Computed values

DFT (PBEsol) gives ordered Sn0.5Ge0.5 in #166 (-1.5% biaxial strain in the (0001) plane) (remark: doubtful: the k-mesh, or the interpolation on it, may be too coarse) a D(E) averaged from about 0.2 eV below to about 0.2 eV above EF of 0.050 states/eV per atom.